NTa, (11$\bar{2}$0)-oriented film, thickness ≈ 7 Å, Nb substituted for the outermost Ta; PBEsol; electronic density of states near the Fermi level (within about 0.2 eV): 0.538 states/eV per atom